DFT results

We ran DFT-PBEsol on the (0001) surface plane of beta-trisilicon tetranitride in P6$_3$/m, #176 (slab thickness = 4.4 Å) (remark: doubtful: it includes the strain energy of another functional's geometry) and found that its E$_{surf}$ is 3.14 J/m². Experiment gives Si3N4 (phase not stated) a mean surface energy of 1.8 J/m² (clean powder surface).
When the (100) surface plane of monoclinic ordered In$_{0.6}$Ga$_{0.4}$Sb in C2, #5 (slab thickness = 5.0 Å) is calculated with DFT-PBEsol, the E$_{surf}$ is 0.56 J/m².
When the (11$\bar{2}$0) surface plane of hexagonal carborundum in P$\bar{6}$m2, #187 (slab thickness = 9.3 Å) is calculated with DFT-PBEsol (remark: doubtful: it includes the strain energy of another functional's geometry), the E$_{surf}$ is 1.96 J/m². Measurements on SiC (phase not stated) find a mean surface energy of 2.8 J/m² (ceramic).
When the (001) surface plane of tetragonal N$_3$NbTi$_2$ in I4/mmm, #139 (slab thickness = 19.4 Å) is calculated with DFT-PBE, the E$_{surf}$ is 1.30 J/m².
We ran DFT-PBEsol on the (110) surface plane of tetragonal C$_3$NbTaTi in I4mm, #107 (slab thickness = 6.6 Å) and found that its E$_{surf}$ is 1.72 J/m².
When the (0001) surface plane of hexagonal Fe$_3$Sn in P6$_3$/mmc, #194 (slab thickness = 4.3 Å) is calculated with DFT-PBE (remark: doubtful: it includes the strain energy of another functional's geometry), the E$_{surf}$ is 1.26 J/m².
When the (100) surface plane of orthorhombic ordered PtGe$_{0.5}$Si$_{0.5}$ in Pmn2$_1$, #31 (slab thickness = 7.2 Å) is calculated with PET-OMAD-S (machine-learned potential), the E$_{surf}$ is 1.53 J/m².
When the (001) surface of Fe in Fm-3m (3.4 Å film) is calculated with DFT-PBE (remark: doubtful), the E$_{surf}$ is 3.25 J/m². In experiments on Fe (phase not stated), the mean surface energy is 1.95 J/m² (solid-vapor surface).
When the (0001) surface plane of hexagonal tungsten silicide in P6$_4$22, #181 (slab thickness = 11.1 Å) is calculated with rev-vdW-DF2 (remark: doubtful: it includes the strain energy of another functional's geometry), the E$_{surf}$ is 2.17 J/m².
We ran optB88-vdW on the (11$\bar{2}$0) surface plane of trigonal Cd$_2$HgSeTe$_2$ in P3m1, #156 (slab thickness = 9.0 Å) (remark: doubtful: it includes the strain energy of another functional's geometry) and found that its E$_{surf}$ is 0.29 J/m².
When the (100) surface plane of tetragonal CoGa$_3$ in P4$_2$/mnm, #136 (slab thickness = 12.5 Å) is calculated with DFT (LDA) (remark: doubtful: it includes the strain energy of another functional's geometry), the E$_{surf}$ is 1.92 J/m².
When the (010) surface plane of orthorhombic aluminum orthotantalate in Pbcn, #60 (slab thickness = 11.3 Å) is calculated with DFT-PBEsol, the E$_{surf}$ is 1.33 J/m².
When the (111) surface plane of L12 Au$_3$Ni in Pm$\bar{3}$m, #221 (slab thickness = 4.6 Å) is calculated with DFT-PBE (remark: doubtful: it includes the strain energy of another functional's geometry), the E$_{surf}$ is 0.83 J/m².
We ran DFT-PBE on the (11$\bar{2}$0) surface plane of rhombohedral ClF$_3$Sr$_2$ in R3m, #160 (slab thickness = 4.2 Å) and found that its E$_{surf}$ is 0.37 J/m².
We ran DFT (LDA) on the (110) surface of Mn2NiAu in P4/mmm (6.3 Å film) and found that its E$_{surf}$ is 2.15 J/m².
When the (100) surface plane of orthorhombic As$_2$Ga$_3$P in Imm2, #44 (slab thickness = 7.9 Å) is calculated with DFT-PBE (remark: doubtful: it includes the strain energy of another functional's geometry), the E$_{surf}$ is 0.60 J/m².
We ran DFT-PBEsol on the (11$\bar{2}$0) surface plane of rhombohedral ordered Mg$_{0.25}$Cd$_{0.75}$Te in R3m, #160 (slab thickness = 6.9 Å) and found that its E$_{surf}$ is 0.31 J/m².
When the (010) surface plane of orthorhombic C$_3$NbTa$_2$ in Immm, #71 (slab thickness = 8.9 Å) is calculated with DFT (LDA) (remark: doubtful: it includes the strain energy of another functional's geometry), the E$_{surf}$ is 1.92 J/m².
We ran PET-MAD-S 1.6 (machine-learned potential) on the (11$\bar{2}$0) surface plane of rhombohedral CaF$_2$HgI$_2$ in R$\bar{3}$m, #166 (slab thickness = 7.8 Å) and found that its E$_{surf}$ is 0.02 J/m².
When the (100) surface plane of tetragonal calcium pernitride in I4/mmm, #139 (slab thickness = 5.4 Å) is calculated with PET-OMAD-S (machine-learned potential), the E$_{surf}$ is 0.61 J/m².
When the (001) surface of InTe in Fm-3m (15.7 Å film) is calculated with DFT (LDA) (remark: doubtful: it includes the strain energy of another functional's geometry), the E$_{surf}$ is 0.43 J/m².
We ran SevenNet-0 (machine-learned potential) on the (10-10) surface of PdTe2 in P-3m1 (10.6 Å film) and found that its E$_{surf}$ is 0.15 J/m².
When the (110) surface plane of cubic boron nitride in F$\bar{4}$3m, #216 (slab thickness = 5.1 Å) is calculated with WC (remark: doubtful: it includes the strain energy of another functional's geometry), the E$_{surf}$ is 3.05 J/m².
When the (10$\bar{1}$0) surface plane of hexagonal LaPd$_2$Zn in P6$_3$/mmc, #194 (slab thickness = 11.4 Å) is calculated with DFT-r2SCAN (remark: doubtful: it includes the strain energy of another functional's geometry), the E$_{surf}$ is 1.49 J/m².
We ran EAM (force field) on the (0001) surface plane of hcp gold in P6$_3$/mmc, #194 (slab thickness = 4.8 Å) and found that its E$_{surf}$ is 1.19 J/m². In experiments on Au (fcc, Fm-3m), the mean surface energy is 1.4 J/m² (solid surface tension).
We ran DFT (LDA) on the (11$\bar{2}$0) surface plane of hexagonal AuNaTe in P6$_3$/mmc, #194 (slab thickness = 9.4 Å) (remark: doubtful: it includes the strain energy of another functional's geometry) and found that its E$_{surf}$ is 0.29 J/m².
When the (110) surface plane of rock salt scandium monosulphide (slab thickness = 7.3 Å) is calculated with MACE-MPA-0 (machine-learned potential), the E$_{surf}$ is 0.87 J/m².
We ran DFT-PBEsol on the (010) surface of Pt3Ge in C2/m (3.9 Å film) and found that its E$_{surf}$ is 2.02 J/m².
We ran DFT-PBE on the (100) surface of La4BiSb in I4mm (4.7 Å film) and found that its E$_{surf}$ is 0.77 J/m².
We ran MACE-MPA-0 (machine-learned potential) on the (110) surface plane of orthorhombic Al$_3$N$_2$P in Cmc2$_1$, #36 (slab thickness = 10.1 Å) and found that its E$_{surf}$ is 1.20 J/m².
We ran AM05 on the (001) surface of galena (PbS) in Fm-3m (6.0 Å film) and found that its E$_{surf}$ is 0.11 J/m².
We ran PET-OMAD-S (machine-learned potential) on the (001) surface of SnZnSi2O6 in C2/c (5.1 Å film) and found that its E$_{surf}$ is 0.62 J/m².